[AM05] Tl₂BiAsCl₈ (space group Immm) (remark: doubtful: the cell and its end members may not have kept one structure): energy of mixing from TlBiCl4 and TlAsCl4 in the Cmmm structure = 0.286 meV/atom